At the r2SCAN level, the (110) VRu2Ga surface in Fm-3m (8.4-Å-thick slab) shows an electron work function of 4.66 eV.
According to PBEsol, a neutral missing Pd atom (v(Pd)) (site 5 of 5) in TaFePd14 in P4/mmm (32-site supercell) has an average nearest-neighbor outward relaxation at the defect site of -0.046 Å and a maximum atomic displacement in the host lattice of 0.116 Å.
At the r2SCAN+D3(BJ) level, the (010) Ag2CdSiSeTe3 surface in Cm (17.5-Å-thick slab) shows an IP of 5.40 eV.
At the PBEsol level, the (110) La5PtZn4 surface in P4/mmm (5.2-Å-thick slab) (remark: doubtful: the cells may differ in a second way, such as a distortion that only some of them made, so their differences needn't come from the stated change) shows a surface formation energy of 0.92 J/m².
At the r2SCAN level, a neutral missing Co atom (v(Co)) (site 2 of 2) in Sc5Co2Au in Fmmm (32-site supercell) shows a D(E) averaged from about 0.4 eV below to about 0.4 eV above EF of 1.012 states/eV per atom.
At the SOGGA level, the (11-20) CuGePS surface in R3m (9.3-Å-thick slab) shows an E_vac − E_CBM of 4.73 eV.
According to LDA, the (100) surface of YGe in Pnma (11.8 Å film) (remark: doubtful: it includes the strain energy of another functional's geometry) has a surface formation energy of 1.79 J/m².
According to r2SCAN, ordered PbS0.2Te0.8 in C2/m (remark: doubtful) has a mh* (harmonic average over directions) of 0.148 m0.